- gaseous V(OMe)2, name: dimethoxovanadium: G0W0@ωB97X-D3(BJ)//ωB97X-D3(BJ) (remark: not checked against measurements) electron binding energy of occupied level 1, numbered downward from the highest with degenerate levels taken together 7.4 eV, electron binding energy of occupied level 2, numbered downward from the highest with degenerate levels taken together 8.0 eV, electron binding energy of occupied level 3, numbered downward from the highest with degenerate levels taken together 10.3 eV, electron binding energy of occupied level 4, numbered downward from the highest with degenerate levels taken together 10.9 eV, electron binding energy of occupied level 5, numbered downward from the highest with degenerate levels taken together 14.6 eV, electron binding energy of occupied level 6, numbered downward from the highest with degenerate levels taken together 15.3 eV
- amorphous Ga-Zn oxide (Ga:Zn = 1:5), O atom (neighbours Zn at 1.77 Å (which has 2 O), Zn at 1.91 Å (4 O), Zn at 1.92 Å (4 O); 3.07 Å from the defect) at an O vacancy (charge +2; the missing O was bonded to 1 Ga and 2 Zn; nearest metals Ga at 1.8 Å, Zn at 2.1 Å, Zn at 2.5 Å, Zn at 3.2 Å and Zn at 3.6 Å), 1 eV broadening, energy scale calibrated to ZnO's measured peak: LAK with a full core hole on r2SCAN geometries (remark: not checked against measurements; a learned potential made the glass) O K-edge XANES peak height (absolute cross section, peak 1 of 3) 0.78 Mb, σ<sub>abs</sub> at O K-edge peak 2 of 3 0.78 Mb, absolute height of the 3rd of 3 oxygen K-edge absorption peaks 0.51 Mb
- NiSi2 in Fm-3m, Li migration by the vacancy mechanism, on Si's site, paired with a vacancy of Si: DFT-r2SCAN QTAIM (Bader) net atomic charge of Li at the saddle point 0.84 e, m_Li at the TS 0 μB, relaxation volume ΔV<sub>rel</sub> at the transition state -9.4 Å3, shortest Li-Ni interatomic distance at the saddle point 2.44 Å, shortest Li-Si interatomic distance at the saddle point 2.60 Å
- a-Ta<sub>2</sub>O<sub>5</sub> (4.7 OH/nm²), etch step *Ta + *OH + HF(g) → *Ta-F + H2O(g) (HF turning OH into H2O), initial-state d(Ta–O) = 1.90, 1.90, 1.90, 2.04, 2.09, 2.10 Å, 1.27 nm² surface cell: r2SCAN+rVV10 (remark: one patch of a glass that a learned potential made; the saddle covers only a later part of the step; the surface is metastable, as it has a lower form) out-of-plane dipole change per cell at the transition state (relative to the surface before reaction, positive outwards) -0.23 e Å
- the reaction Al(N(CH3)2)2(EtCp)* → Al(N(CH3)2)(EtCp)* + N(CH3)2* on Al-terminated Ni2Al3(10-11): harmonic transition-state theory on optB88-vdW//rev-vdW-DF2 (remark: the same calculation in rev-vdW-DF2 missed its lab check on barriers; the barrier may be far too high, as the path may not begin at the reactant's lowest pose) lg(k<sub>rev</sub>/s⁻¹) at 300 °C, site-normalised, unit coverages 3.2, log10 γ at 300 °C, γ = reaction probability per gas-surface collision 0.0
- zinc-blende ZnS in F-43m, Mg migration by the vacancy mechanism, path: the lowest for long-range travel, on Zn's site, paired with a vacancy of Zn, charge -2: DFT-PBEsol (remark: not checked against measurements) activation barrier for hopping 1.27 eV
- amorphous Al2O3 on amorphous InGaZnO4, added N atom (bonded to 1 Ga at 1.93 Å, 1 Al at 1.95 Å and 2 In at 2.14 to 2.29 Å; 0.6 Å into the amorphous InGaZnO4 from the interface) at an O vacancy with 2 N in place of 2 O beside it (charge 0; 0.6 Å into the amorphous InGaZnO4 from the interface) in a stack: r2SCAN ΔSCF on HSE06 geometries (remark: atoms' shifts narrowly missed their lab check; one small model of the interface; includes a wider rearrangement of the stack) N 1s BE vs. amorphous InGaZnO<sub>4</sub> VBM (calibrated to one measured line) 394.45 eV
- perovskite BaZrO3 with 1 Bi for Ba and 1 K for Ba in 8 formula units, lowest arrangement found, stress-free, space group Pm: r2SCAN+rVV10 (remark: not checked against measurements) CN_eff(K) 11.0, maximum atomic displacement of K relative to its ideal position 0.09 Å, mean Bi–X distance (X = bonded atom) 2.353 Å, minimum bond length around Bi 2.300 Å, CN_eff(Bi) 4.9, maximum atomic displacement of Bi relative to its ideal position 0.71 Å
- aqueous oxidation of a corner SiF-Si linkage in an H-terminated 10-atom Si cluster that represents the (111) surface, by H<sub>2</sub>O<sub>2</sub> in the presence of HF, stepwise oxidation mechanism, with 3 additional explicit waters, etchant as a preformed complex at 1 M: PBE0-D3(BJ)/SMD//B3LYP-D4 (remark: this method missed its lab check) G(reactant complex) − G(separated reactants) at 25 °C 19.9 kJ/mol, relative Gibbs energy of TS1 (Si-O bond forming and H transfer, 25 °C, separated reactants taken as zero) 73.0 kJ/mol, second transition-state free energy at 25 °C for silicon–oxygen bond formation with hydrogen transfer and cleavage of the Si–Si and O–O bonds, referenced to infinitely separated reactants 74.3 kJ/mol, ΔG<sub>PC</sub> relative to isolated reactants (T = 25 °C) -457.5 kJ/mol
- reaction Al(CH3)3* → Al(CH3)2* + CH3* on Al-terminated θ-CuAl2(001) precovered with 3.8 (Cp) per nm², in-plane cell area 1.83 nm²: r2SCAN+rVV10//rev-vdW-DF2 (remark: the same calculation in rev-vdW-DF2 missed its lab check on clean surfaces' barriers; the surface itself rearranges; the barrier may be far too high, as the path may not begin at the reactant's lowest pose; the layer rearranges into a higher form than its reference, and a lower one may exist; the search may have missed a lower arrangement of the layer) forward barrier E<sub>a</sub>,fwd, referenced to the adsorbed reactant 1.55 eV
- cubic ordered Mg<sub>0.75</sub>Cd<sub>0.25</sub>Te in P-43m, sulfur atom occupying a tellurium lattice site (S<sub>Te</sub>), alloy with ordered site occupancies, growth conditions best suited to forming the defect, μ_S − μ_S(elemental) = -1.43 eV, μ_Te − μ_Te(elemental) = -0.09 eV: r2SCAN+rVV10 with HSE06 band edges (remark: not checked against measurements) formation energy at the VBM for charge state 0 0.56 eV, formation energy at the VBM for charge state -1 3.96 eV, formation energy at the VBM for charge state -2 6.87 eV, formation energy for E<sub>F</sub> in the middle of the band gap 0.56 eV
- the reaction Ru(Cp)* → Ru(cyclo[CCHCHCHCH])* + H* on Al/Ru-terminated RuAl(110): optB88-vdW//rev-vdW-DF2 (remark: this method puts whole depositions too far uphill; an adsorbate's ring lies on the surface, and has nearly left its metal) reaction energy with each species adsorbed separately 0.07 eV
- lone Ag adatom at a step of Pt(100) whose edge runs along a close-packed row: r2SCAN+rVV10 (remark: the program warned about an electronic state) shortest distance to an Pt atom at the bottom of the step 2.76 Å, Bader charge at the step's foot 0.32 e, magnitude of the Hirshfeld-partitioned spin moment at the step foot 0.00 μB
- Ge(111) covered by 1 ML H (one per top Ge atom), etch step (*Ge)SiCl3 + Cl(g) → *Ge• + SiCl4(g) (Cl• breaking the last Si-Ge back bond, from the Si side), surface area of 1.25 nm² per cell: rev-vdW-DF2//r2SCAN+rVV10 (remark: not checked against measurements; its electronic state is in doubt; without the halogen atom's spin-orbit coupling) energy of reaction between the separated reactants and the separated products -2.06 eV, energy of reaction from the isolated reactants to the adsorbed products, without desorption -2.31 eV
- gas-phase formation of Ti(OH)<sub>3</sub>Cl and HCl from Ti(OH)<sub>2</sub>Cl<sub>2</sub> and H<sub>2</sub>O by protonolysis: ωB97X-D3(BJ) activation entropy at 298 K and 1 bar relative to the separated reactants on the singlet surface -147.6 J/(mol K), ΔZPVE from the separated reactants to the singlet TS -4.0 kJ/mol
- amorphous 4:1:1 indium-gallium-zinc oxide, Zn atom (bonded to 3 O at 1.88 to 1.98 Å), quenched structure 7, no defects: r2SCAN with semicore states (remark: such values missed their lab check; a learned potential made the glass) zinc-67 quadrupolar coupling C_Q 48.4 MHz
- stack of α-In2Se3-type Ga2Se3 (fourfold side down), α-In2Se3-type Ga2Se3 (fourfold side down) and α-In2Se3-type Ga2Se3 (fourfold side up) (bottom to top) in AbBcA BcCaB CbAaC stacking, sites labeled bottom to top, uppercase for anions and lowercase for cations: optB86b-vdW (remark: not checked against measurements; rough, as the gap is nearly or fully closed; sensitive to the choice of valence shells) interlayer E<sub>bind</sub> (per interface) 20.34 meV Å⁻²
- Pd 4-mer on clean Si(100) reconstructed p(2×2) with buckled dimers, lowest-energy structure found, unreacted with the surface: rev-vdW-DF2 (remark: the same calculation in r2SCAN+rVV10 missed its lab check; an atom lies within the surface; includes the cost of raising sunken adatoms to the surface; the intact adatom is only metastable; rests on an intact structure that is metastable against reacting with the surface; the flat form isn't level) cluster binding energy per atom vs. separated adatoms on the surface (positive = bound) 0.20 eV
- Sc,H-codoped polar orthorhombic HfO<sub>2</sub> (Pca2₁) with Sc on 3.12% of cation sites and H on 1.56% of anion sites, zero external stress, single Hf<sub>31</sub>ScO<sub>63</sub>H SQS cell, concerted ferroelectric switching via tetragonal geometry: r2SCAN+rVV10 (remark: not checked against measurements) energy barrier for polarization reversal 82.1 meV per formula unit, relative energy of the reversed state (initial state = 0, dopants not redistributed) 2.8 meV per formula unit, spontaneous polarization P<sub>s</sub> (half the switched charge along c) 52.6 μC/cm²
- an extra W atom in fluorosilicate glass (SiOF) with 7% F, charge +2, Fermi level at mid-gap, mean over cells' lowest sites: r2SCAN+rVV10 on r2SCAN geometries (remark: not checked against measurements; the glass is a bond-switching model) E<sub>sol</sub> vs. bulk W 7.07 eV, solution energy relative to a free W atom -1.28 eV
- scission of SiH<sub>3</sub>N(CH<sub>3</sub>)<sub>2</sub>* into N(CH<sub>3</sub>)<sub>2</sub>* and SiH<sub>3</sub>* on Si-terminated MoSi<sub>2</sub> (112) in its tetragonal form, precovered with 2.4 (CH<sub>3</sub>)<sub>3</sub>CN per nm², in-plane cell area 1.65 nm²: RPBE//rev-vdW-DF2 (remark: DFT didn't follow the whole path) transition-state energy relative to the gas-phase reactant 2.47 eV
- m-zirconium dioxide, hafnium-germanium pair (Hf<sub>Zr</sub>–Ge<sub>Zr</sub>), charge -1, spin 1/2, about C1 symmetry, nucleus: O with 3 Zr at 2.10 to 2.21 Å, 2.46 Å from the atom with the most spin: DFT-HSE06 (remark: this charge is never the stable one) principal component of A(¹⁷O) with the smallest absolute value -27.6 MHz, principal component of A(¹⁷O) with the second-largest magnitude -27.6 MHz, largest-magnitude principal value of the ¹⁷O hyperfine tensor -51.4 MHz, core contribution to the ¹⁷O Fermi contact term 6.02 MHz
- single Zr vacancy in amorphous Ni<sub>50</sub>Zr<sub>50</sub>, site-averaged: PBEsol on r2SCAN geometries (remark: not checked against measurements; a learned potential made the glass; only 2 sites gave a value; sites were chosen for an easy hop of the host's atom) barrier for a nearby zirconium atom to jump into the vacant site 0.18 eV
- the reaction CHC* → C2* + H* on Si/Ti-terminated C54-TiSi2(131) (axes a < b < c): optB88-vdW//rev-vdW-DF2 (remark: not checked against measurements) reaction energy with each species adsorbed separately 0.17 eV
- α-quartz silicon dioxide in P3<sub>2</sub>21, lithium-carbon pair (Li<sub>i</sub>–C<sub>Si</sub>), most stable configuration of each charge state: DD-r2SCAN (remark: the supercell may bias an open shell's anisotropy; not checked against measurements) minimum principal component of the elastic dipole tensor for q = 0 (positive = expansive) -6.1 eV, median of the three elastic dipole tensor eigenvalues for the defect with charge 0 (positive when the crystal tends to expand) -3.6 eV, highest principal component of the elastic dipole tensor, P<sub>max</sub> (charge state 0, positive for expansion of the host) 9.6 eV
- amorphous Ga-Zn oxide (Ga:Zn = 1:1), O atom (bonded to 1 Ga and 3 Zn; 3.01 Å from the defect) at an O vacancy (charge +2; the missing O was bonded to 2 Ga and 2 Zn; nearest metals Ga at 1.8 Å, Ga at 2.0 Å, Zn at 2.1 Å, Zn at 2.6 Å and Zn at 3.4 Å): HSE06 on r2SCAN geometries (remark: such values missed their lab check; a learned potential made the glass) C_Q(¹⁷O) 2.94 MHz
- clean Nb(110) surface, surface Nb atom (bonded to 10 Nb, and to Cl of the adsorbate; level with the adsorbate-free surface's top heavy atom; one of 7 alike) beside the adsorbed product of the step MoCl5 → MoCl4* + Cl*, 0.81 nm⁻² coverage: RPBE ΔSCF on r2SCAN+rVV10 geometries (remark: its lab check passed, but had no case like this; the product may have lower forms) Nb 3d5/2 binding energy (referenced to the Fermi level, calibrated to one measured line) 202.63 eV, Nb 3d5/2 chemical shift referenced to the substrate's own Nb 3d5/2 line 0.37 eV
- O_i near the a-Al<sub>2</sub>O<sub>3</sub>/a-SiO<sub>2</sub> interface, 0.3 Å into the amorphous SiO2 from interface 2, bonded to 1 Al + 1 O + 1 Si at charge 0, bonded to 3 Al at charge -2, Fermi level at the VBM of amorphous Al2O3, against O2 molecules: DFT-HSE06 (remark: one site in one model; not checked against measurements) formation energy (q = 0) 1.33 eV
- N<sub>2</sub>/Ir(100): rev-vdW-DF2 (remark: this method missed its lab check on binding energies) G<sub>ads</sub> (harmonic), 10 Pa, 200 °C 0.40 eV, G<sub>ads</sub> (harmonic), 10 Pa, 300 °C 0.62 eV, G<sub>ads</sub> (harmonic), 10 Pa, 400 °C 0.83 eV
- inward diffusion of O at the stepped Ru(10-15) surface, the most weakly bound atom of an adsorbed layer of 14.8 O atoms/nm² (15 per cell), with the others left on the surface, from its most stable site up to 2.15 Å deep to that 2.15 to 4.3 Å deep: BEEF-vdW + harmonic transition-state theory on rescaled rev-vdW-DF2 geometries and vibrations (remark: not checked against measurements) log₁₀(k/s⁻¹) at 200 °C -13.6, log₁₀(k/s⁻¹) at 300 °C -9.0, log₁₀(k/s⁻¹) at 400 °C -5.7
- wurtzite ZnO in P63mc, Na on Zn's site next to a vacancy of O, net spin 1 μB at charge 0 and 0 μB at charge -1: DFT-r2SCAN (remark: one charge is never the lowest (negative U); this method missed its lab check) (0/−1) acceptor level above the valence band 1.00 eV, (0/−1) acceptor level below the conduction band 0.26 eV
- monoclinic ordered Sc<sub>0.125</sub>Al<sub>0.875</sub>N in Cm, silver atom occupying an aluminum lattice site (Ag<sub>Al</sub>), ordered alloy, Wyckoff position 2a, coordinated by 4 N at an average distance of 1.91 Å: DD-RSH-CAM zero-phonon transition energy for electron capture by the q = -1 defect 3.31 eV, reorganization energy for electron capture by the q = -1 defect 0.57 eV, average phonon energy for electron capture in charge state -1 79 meV, HR factor S, lower limit (e⁻ capture, charge state -1) 7.2, classical barrier height E<sub>b</sub> for radiationless electron capture at defect charge -1 3.28 eV, peak photon energy emitted if electron capture by the -1 charge state is radiative 2.74 eV